Simulation summary

When Ni2O6PoRb2 [C2/m, monoclinic] is calculated with r²SCAN+U, the average volume per atom is 15.1 A^3/atom. We ran r2SCAN on AlMnPdRu [F-43m, cubic] and found that its ħω_p is 3.58 eV, its √⟨v_F²⟩ is 3.48 ×10⁵ m/s and its resistivity–mean free path product (ρλ) is 14.5 ×10⁻¹⁶ Ω m².